Simulation summary

HSE06 gives Ge_Si close to the interface of the a-SiO2/a-InGaZnO4 heterostructure, model no. 2 (at a depth of 2.5 Å in amorphous SiO2 from interface 1) (remark: one site in one model; shallow levels aren't counted) a stable charge across the gap of amorphous InGaZnO4 of 0.00 e.